Simulation summary

[DFT-PBEsol] titanium substituted for silicon at the (112)[1-10] symmetrical tilt grain boundary in C11b-structured MoSi2, one solute atom per 0.82 nm² (remark: not checked against measurements; the solute relaxes over 1 Å off that site): segregation energy from a substitutional site in bulk MoSi2 (negative if bound) (most stable site) = -1.41 eV
[DFT-r2SCAN] S substituting for Si at the coincidence interface of tetragonal MoSi2(110) with Si-terminated 3C-SiC(111), substituting for Si 1.0 Å from the interface plane, one solute atom per 0.71 nm², matched at 4:9 surface cells, rotated by 0.1°, SiC strained by -2% and -2.3% (remark: not checked against measurements; an idealized interface, with no sites tried inside the SiC): segregation energy from a substitutional site in bulk MoSi2 (negative if bound) = -1.99 eV
[DFT-r2SCAN] S substituting for Si at the coincidence interface of tetragonal MoSi2(110) with N-terminated TiN(111), substituting for Si 1.8 Å from the interface plane, one solute atom per 0.71 nm², matched at 4:9 surface cells, rotated by 0.1°, TiN strained by 0.9% and 0.6% (remark: not checked against measurements; an idealized interface, with no sites tried inside the TiN): segregation energy from a substitutional site in bulk MoSi2 (negative if bound) = -0.80 eV
[DFT-r2SCAN] Cl substituting for Mo at the coincidence interface of tetragonal MoSi2(110) with Ta-terminated WC-type TaN(0001), substituting on the most open Mo site, one solute atom per 0.71 nm², matched at 4:9 surface cells, rotated by 0.1°, TaN strained by 2.8% and 2.5% (remark: not checked against measurements; an idealized interface, with no sites tried inside the TaN): segregation energy from a substitutional site in bulk MoSi2 (negative if bound) = -3.31 eV